Simulation summary

RPBE predicts that Zn diffusion in bulk Rh (remark: the same calculation in r2SCAN missed its lab check) has an activation energy for migration of the Zn–vacancy pair on Rh sites of 1.59 eV.